Simulation summary

compound, space group, case, functional, remark, result
rhombohedral NbAu3Se3S, "R3m, rhombohedral", "Mo-on-Nb substitution (Mo_Nb), 1 of 4 replaced", PBE, -, unit-cell edge length a 8.516 Å; c 10.76 Å; avg. dopant–NN distance (4 neighbors) 2.440 Å; relative change in volume per atom 0.131 %
InN, -, "neutral N vacancy (V_N), 36-atom supercell, N-rich conditions", PET-OMat-S (machine-learned potential), -, defect formation energy 1.0 eV
wurtzite ZnO, P63mc, "(10-10) surface, 11.2 Å film", PBEsol, -, surface energy 1.0 J/m²
wurtzite CdS (10-10) surface, "P63mc, hexagonal", slab thickness = 14.5 Å, PBE+D3, doubtful: it includes the strain energy of another functional's geometry, surface energy 0.5 J/m²
orthorhombic AlGaMgO4, "Imma, orthorhombic", "Bi-on-Mg substitution (Bi_Mg), 1 of 4 replaced", PBE, doubtful, total spin moment m_s of the cell 0.451 μB; highest spin moment of any atom 0.145 μB
Li2TeO4, Cmcm, -, HSE06@PBE, -, calculated band gap E_g 3.8 eV
monoclinic Al4GaP5, "Cm, monoclinic", "In-on-Al substitution (In_Al) (site 1 of 4), 1 of 12 replaced", PBEsol, doubtful: it includes the strain energy of another functional's geometry, substitution energy E_sub 0.8 eV
orthorhombic SnC, "Pnnm, orthorhombic", -, PBEsol, -, unit-cell edge length a 5.867 Å; lattice constant b 6.253 Å; c 3.534 Å
NiPtGeSi, -, "film with its surfaces parallel to the (010) planes, ~12 Å thick, outermost Pt replaced by Ir", WC, doubtful, total density of states (TDOS) at E_F 0.341 states/eV per atom
orthorhombic SnHfS4 (110) surface, "Imma, orthorhombic", slab thickness = 10.2 Å, HSE06@PBE, -, ionisation energy 6.8 eV
tetragonal Cu2SrSb2, "P4/nmm, tetragonal", "neutral Cu vacancy (V_Cu) (5-fold site), 30 atoms/cell", PBE, -, DOS near E_F (about ±0.4 eV) 0.309 states/eV per atom
TiMoS4, P-6m2, "As substituting for S (next to 3 Mo), 1 in 16", LDA, -, substitution energy E_sub 1.9 eV